DFT results

1. Ca2AlNS2 (Cmc21): PET-MAD-S 1.6 (machine-learned potential) formation enthalpy -1.89 eV per atom
2. Au8Ni (I4/mmm): PET-OMat-S (machine-learned potential) formation enthalpy 0.02 eV per atom
3. Nb2TaSiGe5 (C2): r2SCAN formation enthalpy -0.31 eV per atom
4. HfKRbCl6 (I-4): PBEsol formation enthalpy -2.03 eV per atom